{"compound": "bare wurtzite ZnO(10-10)", "system": "C atom (in C5HF6O2; bonded to O and 2 C; one of 2 alike) of reacted hexafluoroacetylacetone (enol) (split into C5HF6O2 (on Zn) and H (on O)), coverage 0.75 per nm²", "method": "r2SCAN+rVV10", "remark": "other products may be lower", "internuclear distance of the carbon-oxygen bond [Å]": 1.26, "d_min(C–C) [Å]": 1.39, "d_max(C–C) [Å]": 1.54, "height relative to the topmost heavy atom of the surface before adsorption [Å]": 2.4}